Computed values

Within r²SCAN, orthorhombic ordered Cs0.75Rb0.25Br (Cmmm) (under uniaxial strain of +3% in the [001] direction, other dimensions fixed) is found to have a mean nearest-neighbour (NN) spacing of 3.590 Å, a d_min(Cs–first shell) of 3.613 Å and a maximum first-shell Cs–neighbour separation r_max of 3.733 Å.
Within r²SCAN, rhombohedral Sc2CS (R3m) ((0001) plane strained biaxially by +2%, remaining dimensions unchanged) is found to have a mean nearest-neighbour (NN) spacing of 2.444 Å, a d_min(Sc–first shell) of 2.352 Å and a maximum first-shell Sc–neighbour separation r_max of 2.384 Å.
monoclinic ordered ZnGeP1.5Sb0.5 (C2) (at the lattice parameters of Zn2Ge2P3As) was studied in r²SCAN, where its mean nearest-neighbour (NN) spacing equals 2.337 Å and its mean Sb-site bond distance (CN = 4) equals 2.542 Å.
ScZrCoZn (P4mm) (+1.5% shear strain between [001] and [100]) was studied in r²SCAN, where its mean nearest-neighbour (NN) spacing equals 2.776 Å, its d_min(Zn–first shell) equals 2.854 Å and its maximum first-shell Zn–neighbour separation r_max equals 3.314 Å.
orthorhombic Hg2ZnSSe2 (Imm2) (at the lattice parameters of Cd2ZnSSe2) was studied in r²SCAN, where its mean nearest-neighbour (NN) spacing equals 2.456 Å and its mean Hg-site bond distance (CN = 4) equals 2.627 Å.
Within GGA-PBEsol, rhombohedral NaSbSe2 (R-3m) (at the lattice parameters of NaGdSe2) is found to have a mean nearest-neighbour (NN) spacing of 2.910 Å and a mean Sb-site bond distance (CN = 6) of 2.878 Å.
tetragonal Ga2AsBi (I-42d) (at the lattice parameters of Al2AsBi) was studied in r²SCAN, where its mean nearest-neighbour (NN) spacing equals 2.546 Å and its mean Ga-site bond distance (CN = 4) equals 2.607 Å.
monoclinic BiScS3 (P2_1/m) (at the lattice parameters of BiInS3) was studied in r²SCAN, where its mean nearest-neighbour (NN) spacing equals 2.630 Å and its mean Sc-site bond distance (CN = 6) equals 2.622 Å.
cubic Ba2ZnGe (Fm-3m) (at the lattice parameters of Ba2ZnSn) was studied in r²SCAN, where its mean nearest-neighbour (NN) spacing equals 3.627 Å and its mean Ge-site bond distance (CN = 8) equals 3.627 Å.
Within HSE, FeSi-type ruthenium monosilicide (P2_13) (under uniaxial strain of +1% in the [110] direction, other dimensions fixed) is found to have a mean nearest-neighbour (NN) spacing of 2.366 Å, a d_min(Si–first shell) of 2.361 Å and a maximum first-shell Si–neighbour separation r_max of 2.943 Å.
Within r²SCAN, orthorhombic InAlPBi (P222_1) (at the lattice parameters of InAlPSb) is found to have a mean nearest-neighbour (NN) spacing of 2.518 Å and a mean Bi-site bond distance (CN = 4) of 2.732 Å.
Within r2SCAN+D3(BJ), PtSSe (R-3m) (+1.8% shear strain between [1-100] and [0001]) is found to have a mean nearest-neighbour (NN) spacing of 2.435 Å, a d_min(S–first shell) of 2.410 Å and a maximum first-shell S–neighbour separation r_max of 2.412 Å.
Within r²SCAN, monoclinic ordered SnS0.6Se0.4 (C2/m) (at the lattice parameters of Pb5S3Se2) is found to have a mean nearest-neighbour (NN) spacing of 2.862 Å and a mean Sn-site bond distance (CN = 6) of 3.031 Å.
Within r²SCAN, HfTiMoCo (P4mm) (on the lattice of HfTiMoPt) is found to have a mean nearest-neighbour (NN) spacing of 2.767 Å and a mean Co-site bond distance (CN = 14) of 2.974 Å.
Within GGA-PBEsol, karelianite (vanadium sesquioxide) ((10-10) plane strained biaxially by -3%, remaining dimensions unchanged) is found to have a mean nearest-neighbour (NN) spacing of 1.899 Å, a d_min(O–first shell) of 1.899 Å and a maximum first-shell O–neighbour separation r_max of 1.985 Å.
Within r²SCAN, monoclinic BaBeGeO4 (Cm) (at the lattice parameters of BaBeSiO4) is found to have a mean nearest-neighbour (NN) spacing of 1.760 Å and a mean Ge-site bond distance (CN = 4) of 1.735 Å.
Within r²SCAN, cubic PtIn2 (Fm-3m) (under uniaxial strain of +2.25% in the [110] direction, other dimensions fixed) is found to have a mean nearest-neighbour (NN) spacing of 2.784 Å, a d_min(In–first shell) of 2.784 Å and a maximum first-shell In–neighbour separation r_max of 2.806 Å.
cubic V3As (Pm-3n) (at the lattice parameters of V3P) was studied in r²SCAN, where its mean nearest-neighbour (NN) spacing equals 2.368 Å and its mean As-site bond distance (CN = 12) equals 2.571 Å.
tetragonal ordered GaAs0.6Sb0.4 (I-4m2) (at the lattice parameters of In5As3Sb2) was studied in r²SCAN, where its mean nearest-neighbour (NN) spacing equals 2.712 Å and its mean Ga-site bond distance (CN = 4) equals 2.724 Å.
Within r²SCAN, cubic rhenium trioxide (under uniaxial strain of +1.5% in the [111] direction, other dimensions fixed) is found to have a mean nearest-neighbour (NN) spacing of 1.883 Å, a d_min(Re–first shell) of 1.883 Å and a maximum first-shell Re–neighbour separation r_max of 1.883 Å.
Within r²SCAN, tetragonal V2NiSi2 (P4/mbm) (at the lattice parameters of Ti2NiSi2) is found to have a mean nearest-neighbour (NN) spacing of 2.403 Å and a mean V-site bond distance (CN = 15) of 2.859 Å.
tetragonal Rh4Pt (I4/m) (at the lattice parameters of Rh4Ni) was studied in r²SCAN, where its mean nearest-neighbour (NN) spacing equals 2.630 Å and its mean Pt-site bond distance (CN = 12) equals 2.653 Å.
Within r²SCAN, Ba2Ni2SnSbGe4 (Amm2) (on the lattice of Ba2Pt2SnSbGe4) is found to have a mean nearest-neighbour (NN) spacing of 2.744 Å and a mean Ni-site bond distance (CN = 5) of 2.552 Å.
anti-ReO3 copper nitride ((001) plane strained biaxially by +2.25%, remaining dimensions unchanged) was studied in HSE, where its mean nearest-neighbour (NN) spacing equals 1.931 Å, its d_min(N–first shell) equals 1.909 Å and its maximum first-shell N–neighbour separation r_max equals 1.952 Å.
trigonal Ti2S (P-3m1) (at the lattice parameters of Zr2S) was studied in r²SCAN, where its mean nearest-neighbour (NN) spacing equals 2.604 Å and its mean Ti-site bond distance (CN = 3) equals 2.604 Å.
trigonal MgAu2ZnSn (P3m1) (at the lattice parameters of MgAu2ZnAl) was studied in r²SCAN, where its mean nearest-neighbour (NN) spacing equals 2.584 Å and its mean Sn-site bond distance (CN = 11) equals 2.941 Å.
hcp silver (sheared by +1.5% between the [11-20] and [0001] axes) was studied in r²SCAN, where its mean nearest-neighbour (NN) spacing equals 2.886 Å, its d_min(Ag–first shell) equals 2.886 Å and its maximum first-shell Ag–neighbour separation r_max equals 2.938 Å.
tetragonal InPb (P4/mmm) (at the lattice parameters of InSn) was studied in r²SCAN, where its mean nearest-neighbour (NN) spacing equals 3.200 Å and its mean Pb-site bond distance (CN = 12) equals 3.379 Å.
tetragonal ordered Sn0.5Ge0.5O2 (I-4m2) ((001) plane strained biaxially by +2%, remaining dimensions unchanged) was studied in r²SCAN, where its mean nearest-neighbour (NN) spacing equals 1.940 Å, its d_min(O–first shell) equals 1.864 Å and its maximum first-shell O–neighbour separation r_max equals 2.081 Å.
tetragonal Sr2MnO2Cl2 (I4/mmm) (under uniaxial strain of +1.6% in the [001] direction, other dimensions fixed) was studied in r²SCAN, where its mean nearest-neighbour (NN) spacing equals 2.442 Å, its d_min(Mn–first shell) equals 2.076 Å and its maximum first-shell Mn–neighbour separation r_max equals 2.076 Å.
Within r²SCAN, HfTiSn2 (P4/mmm) (on the lattice of HfTiAl2) is found to have a mean nearest-neighbour (NN) spacing of 2.896 Å and a mean Sn-site bond distance (CN = 12) of 2.906 Å.
rhombohedral Rb3NbSeTe3 (R3m) ((0001) plane strained biaxially by +2.4%, remaining dimensions unchanged) was studied in r²SCAN, where its mean nearest-neighbour (NN) spacing equals 2.875 Å, its d_min(Se–first shell) equals 2.371 Å and its maximum first-shell Se–neighbour separation r_max equals 2.371 Å.